First-principles data

Compound, System, Functional, Remark, Result
"InAs:Be (F-43m, [Be] = 1.1×10²¹ cm⁻³, 6.25% of the In sublattice)", "periodic dopant array, charge state q = 0, cell fixed to the undoped r2SCAN+rVV10 lattice, no SOC", r²SCAN, not checked against measurements, ΔEV on doping (host-core aligned) 0.054 eV; remaining spectral weight at the top of the valence band 96 %; Be character at the top of the valence band 0.7 %; doping-induced conduction band edge shift (aligned at the host cores) 0.126 eV; retained spectral weight at the conduction band minimum (CBM) 99 %; atom-projected weight of Be at the conduction band edge EC 2.1 %
B3-type AlN with cation-site occupancies of 25% Zn and 25% Hf, "fully relaxed, single Al₂₄Zn₁₂Hf₁₂N₄₈ SQS", r2SCAN+rVV10, -, effective CN of N 3.8; mean bond distance of N to its bonded neighbours 1.961 Å
gaseous TiF2Cl⁻, anion of: chlorodifluorotitanium, ωB97M-V//ωB97X-D3(BJ), a ground state's spin is unsure, ground-state multiplicity 3
self-diffusion of Ru along the hcp-Ru (101̄1)/[12̄10] symmetric tilt GB, -, r²SCAN, this method missed its lab check, "activation enthalpy of diffusion in the [12̄10] direction, including any defect formation enthalpy 3.47 eV; activation enthalpy of diffusion in the [101̄2̄] direction, including any defect formation enthalpy 4.38 eV"
CH₃CHCH₂ adsorbate on the Hf/N-terminated HfN(100) facet, -, optB88-vdW//rev-vdW-DF2, the same calculation in rev-vdW-DF2 missed its lab check; the program warned about an electronic state, ΔE_ads (negative for stable adsorption) -1.12 eV; formation energy with CH₄(g) and H₂(g) as reference states 1.69 eV
zinc blende Al0.67Sc0.33N with Hf on 18.8% of the cation sites and compensating vacancies on 6.25% of the cation sites, "stress-free, one quasi-random Al20Sc16Hf9N48 cell", r2SCAN+rVV10, -, "mean Sc charge state from Bader partitioning, positive for electron loss 1.87 e; mean Al charge state from Bader partitioning, positive for electron loss 2.48 e; mean Hf charge state from Bader partitioning, positive for electron loss 2.30 e; mean N charge state from Bader partitioning, positive for electron loss -2.09 e"
"a-Si₂N₂O surface with 1.7 NH₂ nm⁻², 3.4 OH nm⁻² and 3.4 NH nm⁻²", "reaction O-H* + Ru(tmm)(CO)3 → O-Ru(CO)3(tmm·H)* (Ru(tmm)(CO)3 = tricarbonyl(trimethylenemethane)ruthenium), 1.18 nm² supercell, gas pressure 10 Pa", transition-state theory on HSE06-D3(BJ)//r2SCAN+rVV10, r2SCAN+rVV10 missed its lab check on sticking probabilities; its edge-sharing tetrahedra may be unusually reactive; one patch of a glass that a learned potential made; the slab has a lower form, "Ea(from adsorbed state, 250 °C) in the Arrhenius rate law 1.10 eV; decadic logarithm of the rate coefficient in s⁻¹ for reaction out of the adsorbed state at 250 °C 1.9; log10(k_rev/s⁻¹) at 250 °C 5.3; log10 of the forward turnover frequency in s⁻¹ at 250 °C, neglecting the reverse reaction -4.6"
Σ73 (830)[001] symmetric tilt grain boundary in fcc Al, -, r²SCAN, this method missed its lab check, grain boundary formation energy 0.686 J m⁻²; grain-boundary free volume per unit area 0.47 Å
"silanol-terminated SiO₂(101) in the α-cristobalite structure, αOH = 4.9 OH/nm² (single silanols only)", "reaction O-SiMe3* + SiCl4 → O-SiCl3* + SiMe3Cl (inhibitor's displacement; following O-H* + SiMe3(NMe2) → O-SiMe3* + HNMe2; the grafted Si is bonded to one O of the surface), 1.63 nm² supercell", transition-state theory on ωB97M-V//r2SCAN+rVV10, not checked against measurements, log10 of the rate coefficient in s⁻¹ for crossing the barrier out of the adsorbed state at 300 °C -13.9; log10 of the rate coefficient in s⁻¹ for crossing the barrier out of the adsorbed state at 400 °C -10.3
YF₃(010), "reaction Y* + 3 F* + 2 H2(g) → Y vacancy + YH2F(g) + 2 HF(g) at a top Y atom (originally bonded to 8 F), 1.66 nm² supercell", RPBE//r2SCAN+rVV10, r2SCAN+rVV10 missed its lab check on which materials etch, energy of the overall reaction per atom removed 8.16 eV
wurtzite Al0.83Sc0.17N with Lu on 8.33% of the cation sites, "stress-free, one quasi-random Al36Sc8Lu4N48 cell, uniform polarization reversal through the layered hexagonal structure", r2SCAN+rVV10, -, average volume per cation in the transition-state structure 21.66 Å^3; c/a ratio at the transition state 1.280; theoretical bandgap (at the transition state) 2.3 eV
Mo(cyclo[CCHCHCHCHCH]) adsorbed on Si-terminated tetragonal MoSi2(112) precovered with 9.7 Si per nm², supercell area of 1.24 nm², RPBE//rev-vdW-DF2, the same calculation in rev-vdW-DF2 missed its lab check on clean surfaces; the surface itself rearranges; the layer rearranges into a lower form than its reference; it binds differently on the clean surface, change in E_ads with respect to the pristine surface (positive = less strongly bound) 0.63 eV
CH₃C* on Ni-terminated δ-Ni₂Si(100) (b < a < c), supercell area of 1.05 nm², optB88-vdW//rev-vdW-DF2, not checked against measurements; the surface itself rearranges, "adlayer formation energy per adsorbate at 7.6/nm², with gaseous CH₄ and H₂ as reference states 2.40 eV; adlayer formation energy per adsorbate at 10.5/nm², with gaseous CH₄ and H₂ as reference states 2.78 eV"
bare Co(0001), "Cl atom (in Cl2Si; bonded to Si) of reacted SiHCl3 (split into Cl2Si (on Co), H (on Co) and Cl (on Co)), coverage 1.19 per nm²", RPBE ΔSCF on r2SCAN+rVV10 geometries, "its lab check passed, but had no case like this; other products may be lower", chlorine 2p3/2 electron binding energy below the Fermi level after calibration against a single experimental peak 198.92 eV
gaseous GeCl2(NCMe), name: (acetonitrile)dichlorogermanium, ωB97M-V//ωB97X-D3(BJ), -, Cl 3p character of the orbital vacated on vertical ionization 49 %; Ge 4s character of the orbital vacated on vertical ionization 27 %; Ge 4p character of the orbital vacated on vertical ionization 20 %; r.m.s. radius of the orbital that loses an electron on vertical ionisation 2.0 Å
otherwise Cl-terminated Si(001)-(2×1), "reaction Si4H10(g) → Si2H5* + Si2H5* (dissociative adsorption) at the two atoms of one dimer (bare Si and bare Si), 2.36 nm² supercell", HSE06-D3(BJ)//r2SCAN+rVV10 with a ωB97M-V cluster correction, r2SCAN+rVV10 missed its lab check on barriers; a lower path may exist, activation energy from the adsorbed state 0.91 eV; transition-state energy relative to the separated reactants -0.14 eV; reverse barrier 2.73 eV; overall energy barrier (largest rise from any state to a later one) 0.91 eV